Computed values

DFT-HSE06 gives KNa3H2O2Cl2 [Pm] (remark: doubtful: it includes the strain energy of another functional's geometry) an energy relative to the composition-weighted average of K2HOCl and Na2HOCl in their P21/m forms of 20.52 meV/atom.